DFT results

hydroxylated α-cristobalite SiO2(101) (single silanols, 4.9 OH/nm²), band of the Si-O stretch of O bonded to Mg and Si (one mode per cell) at the reacting site after the step O-SiMe3* + MgCp2 → O-Mg(C5H5)* + Si(C5H5)Me3 (earlier: SiMe3(NMe2) binds at O-H and loses NMe2 as HNMe2), 1.6 nm² cell by rev-vdW-DF2 (remark: not checked against measurements; the product may have lower forms) -> integrated IR absorption intensity per cell, polarised along the surface normal 150 km/mol